Calculations on Li5Ga2Al2 [P-3m1] with PBEsol yield a density of 2.80 g/cm³, an energy above competing phases of -18 meV/atom and a states at Fermi level of 0.16 per eV per atom.
With r²SCAN, we obtain for Ba2InTaO6 [Fm-3m] a net moment of 0.0 μB/atom.
Calculations on Ni₁₁BeGe₄ [I4₁/amd, tetragonal] with r²SCAN yield a net moment of 0.0 μB/atom.
Calculations on the (1 0 1) surface of Na₂BiNi₂V₃O₁₂ [I4₁/acd, tetragonal] with r²SCAN+U (remark: may be polar) yield a surface energy of 1.0 J/m2.
Calculations on Sc₂NF₃ [R-3m, rhombohedral] with r²SCAN yield a calculated band gap of 3.4 eV.
Calculations on VOs3B4 [P-6m2] with r²SCAN yield a volume of 10 Å³/atom.
Calculations on NiCo₂P₂O₈ [P2₁/c, monoclinic] (temperature: 300) with Boltzmann equation in PET-OMat, on a structure that the potential relaxed and DFT didn't yield a mean lattice thermal conductivity at 300 K by the Boltzmann equation in a learned potential of 4.10 W/(m K), a lattice thermal conductivity in its best direction at 300 K by the Boltzmann equation in a learned potential of 5.11 W/(m K), a lattice thermal conductivity in its worst direction at 300 K by the Boltzmann equation in a learned potential of 2.99 W/(m K), a ratio of the best direction's lattice thermal conductivity to the worst's at 300 K by the Boltzmann equation in a learned potential of 1.71, a mean lattice thermal conductivity with one isotope of each element at 300 K by the Boltzmann equation in a learned potential of 4.11 W/(m K) and a mean width of the phonons, as a share of their frequency, at 300 K by the Boltzmann equation in a learned potential of 2.31 %.
Calculations on Pb2Nb2O7 [Ima2] with a learned potential, on a structure that the potential relaxed and DFT didn't yield a volume by a learned potential, on a structure that it relaxed and DFT didn't of 13.89 Å³ per atom, a formation energy by a learned potential, on a structure that it relaxed and DFT didn't of -2.262 eV per atom and an energy above rivals by a learned potential, on a structure that it relaxed and DFT didn't of 55 meV per atom.
Calculations on Lu₄Ti₃O₁₂ [P1, triclinic] with HSE06 yield a calculated band gap of 4.5 eV.
With r²SCAN, we obtain for BaCa₂PN [P6₃/mmc, hexagonal] an energy of formation of -1.1 eV/atom.
With r²SCAN, we obtain for AuRhS₂ [Pmmm, orthorhombic] an energy of formation of -0.2 eV/atom.
Calculations on SrGa₂As₂O [R3m, rhombohedral] with r²SCANh yield a static permittivity of 12.
With r²SCAN, we obtain for In₃S₄ [Fd-3m, cubic] a width of the clear window above the lowest plasmon of 1.24 eV, a width of the hyperbolic range of photon energy of 0.00 eV, a chroma C* of 13, a lightness L* of 46, a redness a* of -6 and a yellowness b* of -12.
With r²SCAN, we obtain for La₃Bi₂Te [Immm, orthorhombic] a volume of 36 Å³/atom.
Calculations on Sb₂TeS₂ [Pnma, orthorhombic] with r²SCAN+rVV10 yield a net moment of 0.0 μB/atom.
With Boltzmann equation in r²SCAN, we obtain for cobalt(II) sulfide [F-43m, cubic] (temperature: 300) a mean width of the phonons, as a share of their frequency, at 300 K by the Boltzmann equation in r2SCAN of 0.80 % and a share of the lattice thermal conductivity that is tunnelling between modes at 300 K by the Boltzmann equation in r2SCAN of 0.00 %.
With r²SCAN, we obtain for Na2LiMg2In3 [P-4m2] (spin-orbit: if heavy) a phonon-limited resistivity at 300 K along the best direction in r2SCAN, with any correction for spin-orbit coupling of 32.21 μΩ cm, a ratio of the highest to the lowest resistivity by direction in r2SCAN, with any correction for spin-orbit coupling of 1.52, a phonon-limited resistivity at 77 K by Ziman's formula in r2SCAN, with any correction for spin-orbit coupling of 7.47 μΩ cm, a rise of the phonon-limited resistivity with temperature at 300 K in r2SCAN, with any correction for spin-orbit coupling of 0.347 % per K, a Drude lifetime of the electrons at 300 K of 15.0 fs and a plasma energy in r2SCAN of 2.99 eV.
Calculations on BeGaBSe4 [I-4] with DD-RSH-CAM with spin-orbit coupling yield a calculated band gap of 3.4 eV.
Calculations on La2CuAlO6 [R-3] (gap: HSE06, wavelength: 365, period: 100, width: 30, height: 150) with r²SCAN with the gap of HSE06, with independent particles yield a film's refractive index n at 365 nm of 2.55 and a film's extinction coefficient k at 365 nm of 1.26.
Calculations on NiAg5Al2 [P4/mmm] with r²SCAN yield an energy of formation of -0.2 eV/atom.
Calculations on the (3 2 1) surface of Mg₂PtH [I4/mcm, tetragonal] with r²SCAN yield a surface energy of 1.1 J/m2.
Calculations on HgCdZn [Ama2, orthorhombic] with r²SCAN+rVV10 yield a volume of 20 Å³/atom.
With r²SCAN+rVV10, we obtain for trigonal GST124 a shear modulus of 24 GPa and a Young's modulus of 59 GPa.
Calculations on MgHfTe2IBr [P3m1] with r²SCAN+D4 yield a density of 5.83 g/cm³ and an energy above competing phases of 17 meV/atom.
With r²SCAN+rVV10, we obtain for HgIn₂O₂IBr₂ [P-1, triclinic] a volume of 28 Å³/atom.
With r²SCAN+DMFT at 600 K with a fixed double counting, paramagnetic, with an assumed rate for phonons, we obtain for CrMnSi4 [P6222] (double counting: fixed, bands: r2scan, kelvin: 600) a resistivity at 600 K by DMFT of 390 μΩ cm.
Calculations on K₂AgInP₂ [Ibam, orthorhombic] with DD-r²SCANH with spin-orbit coupling yield a calculated band gap of 1.6 eV.
With HSE06, we obtain for CuPdO2 [Pmna] (temperature: 300) a share of the heat-carrying phonons' scattering that is by four-phonon collisions at 300 K by the Boltzmann equation in HSE06 of 8.1 %, a free path beyond which half of the heat is carried at 300 K by the Boltzmann equation in HSE06 of 199.8 nm and a rise in the lattice thermal conductivity in HSE06 at 300 K with one isotope of each element of 7.0 %.
Calculations on Hf2IrCuSn2 [I-42d] (temperature: 300) with r²SCAN yield a lattice thermal conductivity along c at 300 K by the Boltzmann equation in r2SCAN of 8.76 W/(m K).
Calculations on InSe2 [C2/m] with r²SCAN+rVV10 yield a bulk modulus of 34 GPa.
With the Boltzmann equation for a metal (r²SCAN, scaled by Ziman's formula, with PBEsol's spin-orbit correction), we obtain for Hf₄C₃ [C2/m, monoclinic] (spin-orbit: if heavy) a phonon-limited resistivity at 77 K by Ziman's formula in r2SCAN, with any correction for spin-orbit coupling of 2.25 μΩ cm.
Calculations on the (1 0 0) surface of GdAgTi₂O₆ [Pmc2₁, orthorhombic] with r²SCAN yield a surface energy of 1.1 J/m2.